{"compound": "a-In-Zn-O (cation ratio In:Zn = 5:1)", "system": "O atom (of a hydroxyl; neighbours Zn at 2.06 Å (which has 4 O), In at 2.21 Å (5 O), In at 2.46 Å (6 O); H at 0.972 Å; 0.97 Å from the defect) at an O vacancy holding two H (charge +2; as one H on metal and a hydroxyl; the missing O was bonded to 3 In; nearest metals In at 2.0 Å, In at 2.1 Å, In at 2.3 Å, Zn at 3.4 Å and In at 3.6 Å)", "method": "LAK on r2SCAN geometries", "remark": "such values missed their lab check; a learned potential made the glass", "¹⁷O NMR quadrupolar coupling parameter C_Q [MHz]": -6.19, "ηQ": 0.48}
{"compound": "Zn atom adsorbed on Mo(110) at a Zn precoverage of 14.3 nm⁻²", "system": "lateral cell area: 1.75 nm²", "method": "rev-vdW-DF2", "minimum Zn-Zn bond length between adsorbate and surface [Å]": 2.51}
{"compound": "amorphous-phase LaAlO3", "system": "reaction Al-O + H2O → Al-OH + H-O of one molecule with one Al-O bond, at one 1.76 Å bond picked for a low transition state and for a low product, with the attacked Al bonded to 4 O, and the leaving O to 2 Al and 1 La at angles of 95° and 121° to the bond", "method": "rev-vdW-DF2 on r2SCAN+rVV10 geometries", "remark": "not checked against measurements; a learned potential made the glass; other bonds change too; the search is unsure in glasses with a metal; the energy may include a settling of the glass", "relative energy ΔE of the reactant complex (free gas + empty glass = 0) [eV]": -0.13}
{"compound": "antipolar orthorhombic (Pbca) ZrO2 doped with 6.25 cat.% Ga, charge-compensated by oxygen vacancies on 1.56% of the O sites", "system": "film constrained in plane to the (001) net of the polar phase, biaxially strained by 0%, own lowest-energy orientation, alloy modeled by one Zr30Ga2O63 SQS", "method": "PBEsol", "remark": "not checked against measurements", "ΔE vs. polar Pca21 film [meV per formula unit]": 5.2}
{"compound": "InP", "space_group": "F-43m", "system": "Ni on In's site at the perfect screw dislocation, Burgers vector 1/2⟨110⟩, line along ⟨110⟩, core structure: glide set, reconstructed with a double period, one defect per 16.7 Å of line", "method": "r2SCAN", "nearest-neighbor distance of Ni in bulk, q = -1 [Å]": 2.32, "Löwdin partial charge of Ni in the bulk for the -1 charge state [e]": 0.86, "Hirshfeld-projected atomic moment of nickel in the bulk for defect charge -1 [μ_B]": 1.29}
{"compound": "InF3(01-12)", "system": "ligand transfer F* + AlCl(CH3)2 → Cl* + AlF(CH3)2, which hands Cl to a top In atom (originally bonded to 6 F; already with 1 Cl in place of as many F), A = 1.17 nm² per surface cell", "method": "HSE06-D3(BJ)//r2SCAN+rVV10", "remark": "r2SCAN+rVV10 missed its lab check on barriers; a barrierless path may exist; a higher saddle may lie on the way; a lower path may exist; other bonds change too; the barrier may be largely the molecule's release from another site", "energy barrier from the adsorbed state [eV]": 1.34, "transition-state energy relative to the separated reactants [eV]": -0.82, "barrier for the reverse step, starting from the adsorbed products [eV]": 1.67}
{"compound": "an N vacancy near the interface of pseudomorphic Al0.25Ga0.75N on GaN(0001)", "system": "1.6 Å into the GaN from interface 1, the Ga face, (0001), of GaN against Al0.25Ga0.75N, total charge +1, reaction: the N vacancy + H2 → 2 H on its cations", "method": "r2SCAN", "remark": "one path at one site in one model; not checked against measurements", "activation energy of the forward reaction [eV]": 0.12, "reverse energy barrier [eV]": 1.97, "reaction energy, ΔE [eV]": -1.85}
{"compound": "amorphous In-Zn oxide (In:Zn = 1:3)", "system": "O atom (bonded to 1 In and 3 Zn; 3.44 Å from the defect) at an O vacancy (charge +2; the missing O was bonded to 4 Zn; nearest metals Zn at 2.2 Å, Zn at 2.4 Å, Zn at 2.5 Å, Zn at 2.8 Å and Zn at 3.5 Å)", "method": "LAK on r2SCAN geometries", "remark": "such values missed their lab check; a learned potential made the glass; the sign means little, as η is near 1", "¹⁷O NMR quadrupolar coupling parameter C_Q [MHz]": -2.11}